Computed values

Task: estimate the r2SCAN result for Ga3ScO6 in Cm (under biaxial strain of +3% in the (001) plane) (remark: doubtful).
Answer: hole mass (harmonic mean over directions) 2.588 m_e

Task: estimate the PBEsol result for GaAlPSb in R3m (-3% biaxial strain in the (10-10) plane).
Answer: strain normal to the (10-10) plane 2.058 %

Q: What does PET-OMat-S (machine-learned potential) give for K2TeCl3I3 in R3m (remark: without LO-TO splitting)?
A: The top optical phonon is 229 cm⁻¹.

Q: What does HSE06@PBE give for MgZnCl4 in P-4m2 (-2% uniaxial strain along [110])?
A: The calculated band gap is 5.64 eV.

Q: What does WC give for PtSn2HfSe8 in C2/m?
A: The volume is 25.8 Å³ per atom.

Q: What does LAK give for VCdAgO4 in Pnma?
A: The calculated band gap is 2.41 eV.

Q: What does PBE give for HfPbCa2O6 in I4/m?
A: The mean electron mass is 0.41 electron masses.

Q: What does SevenNet-0+D3(BJ) (machine-learned potential) give for Zn3Cd2Mg2Se7 in R3m (remark: without LO-TO splitting)?
A: The top optical phonon is 298 cm⁻¹.

Task: estimate the SevenNet-l3i5 (machine-learned potential) result for MoTaTiSi6 in P2 (remark: without LO-TO splitting).
Answer: top optical phonon 398 cm⁻¹

Q: What does HSEsol give for ordered CuMgAs0.25P0.75 in P-43m?
A: The calculated band gap is 1.21 eV.

Q: What does PBE+D3(BJ) give for ordered Ge0.5Sn0.5O in P4mm (pressure: 2 GPa)?
A: The lowest optical phonon at the zone centre (negative if imaginary) is 89.70 cm⁻¹.

Task: estimate the HSE06@PBE result for Bi2InTlF8 in Cm (uniaxial [100] strain of -0.5%).
Answer: calculated band gap 4.24 eV